Calculated properties

DFT-HSE06 predicts that Mg<sub>4</sub>FePt<sub>5</sub>Pd<sub>4</sub> (No. 12) (two dopants in close proximity) has a density of electronic states g(E) within roughly 0.4 eV on either side of the Fermi level of 0.313 states/eV per atom, a spin polarization around the Fermi energy of -6.64 %, a total spin moment m<sub>s</sub> of the cell of 7.992 μB and a max. atomic spin moment m<sub>s</sub> of 3.559 μB.
DFT-r2SCAN predicts that Sb<sub>Ge</sub> in melilite-type Sr<sub>2</sub>MnGe<sub>2</sub>OS<sub>6</sub> (on 1 of 8 sublattice sites) (remark: not the ground state) has a length of lattice vector a of 9.564 angstrom, a length of lattice vector c of 6.268 angstrom, a d<sub>avg</sub> (doped site to nearest atom) of 2.160 angstrom and a ΔV/V (per-atom volumes) of 1.308 %.
DFT (LDA) gives TaNbAs<sub>2</sub> (No. 7) (remark: doubtful: it includes the strain energy of another functional's geometry) an enthalpy of formation of -0.68 eV/atom.
DFT (LDA) gives In<sub>Hg</sub> (site 1 of 3) in CdHgTe<sub>2</sub> (No. 6) (on 1 of 6 sublattice sites) a computed E<sub>gap</sub> (HOMO-LUMO) of 0.000 eV.